Computed values

## polar orthorhombic (Pca21) ZrO2 with Lu on 6.25% of the cation sites and compensating vacancies on 1.56% of the O sites, (111) film at -2% biaxial strain, one quasi-random Zr30Lu2O63 cell
r²SCAN+rVV10 results
theoretical density: 6.361 g/cm3
effective polar-mode frequency: 312 1/cm

## wurtzite Al₀.₆₇Sc₀.₃₃N with Zn on 12.5% of the cation sites and compensating vacancies on 4.17% of the N sites, zero stress, one Al₂₆Sc₁₆Zn₆N₄₆ special quasirandom structure (SQS)
r²SCAN+rVV10 results
theoretical density: 3.622 g/cm3
effective polar phonon wavenumber perpendicular to c: 569 1/cm
effective frequency of polar phonons polarized along c: 440 1/cm

## solid Al3(OMe)3Cl6, molecular crystal, space group P21/c, 4 formula units per primitive cell
rev-vdW-DF2 results
crystal density: 1.716 g/cm3
unit cell dimension along the unique axis: 13.617 angstrom
lowest Γ-point optical phonon wavenumber: 21 1/cm

## monoclinic (P21/c) ZrO2 with Y on 6.25% of the cation sites and compensating vacancies on 1.56% of the O sites, clamped to the polar phase's (001) plane at +2% biaxial strain, in its own lowest orientation, one quasi-random Zr30Y2O63 cell
r²SCAN+rVV10 results
theoretical density: 5.711 g/cm3
effective polar-mode frequency: 346 1/cm

## Cr-substituted polar orthorhombic Hf₀.₅Zr₀.₅O₂ with Cr on 18.8% of cation sites and 4.69% of the O sites vacant to compensate it, zero stress, one Hf₁₃Zr₁₃Cr₆O₆₁ special quasirandom structure (SQS)
r²SCAN+rVV10 results
theoretical density: 7.580 g/cm3

## tetragonal (P42/nmc) Hf0.5Zr0.5O2 with Ga on 6.25% of the cation sites and compensating vacancies on 1.56% of the O sites, clamped to the polar phase's (001) plane at 0% biaxial strain, in its own lowest orientation, one quasi-random Hf15Zr15Ga2O63 cell
r²SCAN+rVV10 results
remark: the tetragonal cell is distorted, and is tetragonal only on average
theoretical density: 8.079 g/cm3
effective polar-mode frequency: 195 1/cm

## monoclinic P21/c ZrO₂ with 6.25% cation-site Gd doping and 1.56% of O sites vacant for charge compensation, epitaxially strained to the (111) plane of the polar phase at +3% biaxial strain, in its own lowest-energy orientation, single Zr₃₀Gd₂O₆₃ SQS
r²SCAN+rVV10 results
theoretical density: 6.034 g/cm3
effective polar-mode frequency: 330 1/cm

## tellurium-doped ZrO₂, monoclinic P21/c polymorph, 6.25% cation-site doping, zero stress, one Zr₃₀Te₂O₆₄ special quasirandom structure (SQS)
r²SCAN+rVV10 results
theoretical density: 5.872 g/cm3
effective polar-mode frequency: 341 1/cm

## polar o-phase (Pca21) Hf₀.₅Zr₀.₅O₂ containing uncompensated O vacancies at a site concentration of 1.56%, zero stress, one Hf₁₆Zr₁₆O₆₃ special quasirandom structure (SQS)
r²SCAN+rVV10 results
theoretical density: 8.264 g/cm3
effective polar-mode frequency: 312 1/cm

## tetragonal (P42/nmc) Hf0.5Zr0.5O2 with Ca on 6.25% of the cation sites and compensating vacancies on 3.12% of the O sites, clamped to the polar phase's (111) plane at +2% biaxial strain, in its own lowest orientation, one quasi-random Hf15Zr15Ca2O62 cell
r²SCAN+rVV10 results
remark: the tetragonal cell is distorted, and is tetragonal only on average
theoretical density: 7.790 g/cm3
effective polar-mode frequency: 243 1/cm

## polar orthorhombic (Pca21) ZrO2 with Mg on 3.12% of the cation sites and Ta on 6.25% of the cation sites, stress-free, one quasi-random Zr29Ta2MgO64 cell
r²SCAN+rVV10 results
theoretical density: 6.258 g/cm3
effective polar-mode frequency: 305 1/cm

## wurtzite Al0.67Sc0.33N with Ti on 18.8% of the cation sites and compensating vacancies on 6.25% of the cation sites, stress-free, one quasi-random Al20Sc16Ti9N48 cell
r²SCAN+rVV10 results
theoretical density: 3.591 g/cm3
effective polar phonon wavenumber perpendicular to c: 576 1/cm
effective frequency of polar phonons polarized along c: 254 1/cm

## Al-substituted polar orthorhombic HfO₂ with Al on 6.25% of cation sites and 1.56% of the O sites vacant to compensate it, (111) film, -2% biaxial strain, one Hf₃₀Al₂O₆₃ SQS
r²SCAN+rVV10 results
remark: the polar phase is strongly distorted
theoretical density: 10.222 g/cm3
effective polar-mode frequency: 274 1/cm

## monoclinic P21/c HfO₂ with 12.5% cation-site Y doping and 3.12% of O sites vacant for charge compensation, epitaxially strained to the (111) plane of the polar phase at +2% biaxial strain, in its own lowest-energy orientation, single Hf₂₈Y₄O₆₂ SQS
r²SCAN+rVV10 results
theoretical density: 9.688 g/cm3
effective polar-mode frequency: 332 1/cm

## Ni-substituted polar orthorhombic HfO₂ with Ni on 3.12% of cation sites and 1.56% of the O sites vacant to compensate it, zero stress, one Hf₃₁NiO₆₃ special quasirandom structure (SQS)
r²SCAN+rVV10 results
theoretical density: 10.339 g/cm3
effective polar-mode frequency: 311 1/cm

## wurtzite-structure AlN containing 8.33 at.% calcium and 8.33 at.% zirconium relative to total cations, zero stress, one Al₄₀Ca₄Zr₄N₄₈ special quasirandom structure (SQS)
r²SCAN+rVV10 results
theoretical density: 3.505 g/cm3
effective polar phonon wavenumber perpendicular to c: 611 1/cm
effective frequency of polar phonons polarized along c: 534 1/cm